Computed values

GW (G₀W₀@PBE) gives the gold bismuth chloride AuBiCl4 (space group Cmmm, No. 65) a theoretical band-gap energy of 1.80 eV. PBE0@PBE gives w-BN (space group P63mc, No. 186) a theoretical band-gap energy of 7.24 eV. When BN (hexagonal, P63/mmc) is measured, the band gap is 6.4 eV (approximate). SevenNet-l3i5 (machine-learned potential) predicts that the thallium tantalum oxide TlTaO3 (space group Pbcm, No. 57) (remark: without LO-TO splitting) has a highest phonon wavenumber at q = 0 (without LO–TO splitting) of 914 cm^-1. PBE predicts that Co4Hf4Ge7 (space group I4/mmm) (+0.5% biaxial strain in the (001) plane) has a length of lattice vector a of 13.27 Å, a c lattice constant of 5.195 Å, a density of 10.59 g/cm3, an average nearest-neighbour interatomic distance of 2.542 Å, a shortest bond length from Ge to its first coordination sphere of 2.439 Å and a d_max from Ge to its first coordination shell of 3.142 Å. Stillinger-Weber (force field) predicts that Zn4S2SeTe (space group Pmm2, No. 25) (-1% equibiaxial strain in (010)) has an E_strained − E_unstrained of 2.111 meV per atom and an average in-plane stress (σ_xx + σ_yy)/2 (tensile > 0) of -1.500 GPa. PBE+D3(BJ) gives the tantalum tungsten sulfide TaWS4 (space group Cm, No. 8) (uniaxial strain ∥ [100]: +3.6%) (remark: doubtful: the average over energy may be far from the value at the Fermi level itself, and can even change the other way) a density of states within about 0.4 eV of the Fermi energy of 0.321 states/eV per atom. PBE gives PdHg2Zn (space group Pmm2) (+3% biaxial strain in the (001) plane, other dimensions held) a density of states within about 0.2 eV of the Fermi energy of 0.363 states/eV per atom. PBE predicts that ordered W0.125Mo0.875 (space group P2/m, No. 10) (+1.2% equibiaxial strain in (100)) has a density of states within about 0.2 eV of the Fermi energy of 0.621 states/eV per atom. r2SCAN gives YAgSTe (space group Pmm2) a formation enthalpy of -1.25 eV atom⁻¹. PBEsol gives the indium gallium arsenide In2GaAs3 (space group P3m1, No. 156) (+1.5% equibiaxial strain in (0001)) a strain perpendicular to the (0001) plane of -0.919 %. PBEsol gives TiO2-B (+2.4% equibiaxial strain in (010)) a CBM effective mass of 1.89 m0. As measured, unstrained TiO2 (anatase, I41/amd) has an electron mass of 1 m_e (approximate). PET-OMat-S (machine-learned potential) gives ordered NbAs0.5P0.5 (space group Cm, No. 8) (uniaxial strain ∥ [001]: -1%) a volume per atom of 17.0 Å^3/atom. SCAN predicts that cubic BiRb3 (uniaxial strain ∥ [111]: +1.5%) has a theoretical minimum direct band gap of 0.529 eV. r2SCAN+D3(BJ) gives ordered Sc0.5In0.5N (space group Pmn21, No. 31) (uniaxial strain ∥ [001]: +0.8%) an ε(0) of 11.6. PBEsol gives a sheet of Sn2GeSe6 (+3% biaxial strain in its plane) a theoretical minimum direct band gap of 0.805 eV. MACE-MPA-0 (machine-learned potential) predicts that SnSi5C6 (space group P3m1, No. 156) (-1.2% equibiaxial strain in (10-10)) has a volume per atom of 11.2 Å^3/atom. r2SCAN predicts that the cesium rubidium nickel fluoride CsRbNi2F8 (space group P4/nmm, No. 129) has a maximum spin magnetic moment on a single atom of 2.140 Bohr magnetons. GLLB-SC predicts that ZnPbSSe (space group Pmm2, No. 25) has a theoretical minimum direct band gap of 2.174 eV. rVV10 gives B2NP (space group P-6m2, No. 187) a B_0 of 88 GPa. PBEsol predicts that the lanthanum bismuth scandium oxide LaBiSc2O6 (space group P-3m1, No. 164) has a volume per atom of 14.6 Å^3/atom. PBEsol predicts that LaKGeO4 (space group P4/nmm, No. 129) has a CBM effective mass of 0.38 m0. PBE+D3 gives bayerite H3AlO3 (space group P21/c, No. 14) a theoretical minimum direct band gap of 5.613 eV. PBEsol gives L12 Ni3Ge (8 GPa) a volume per atom of 10.6 Å^3/atom. r2SCAN predicts that a two-dimensional structure of palladium telluride PdTe2 (ε_biax = -2% in plane) has a reciprocal of the direction-averaged inverse hole effective mass of 0.358 m0, an E_strained − E_unstrained of 6.470 meV per atom and a mean in-plane stress (σ_xx + σ_yy)/2 (negative in compression) of -0.791 N/m.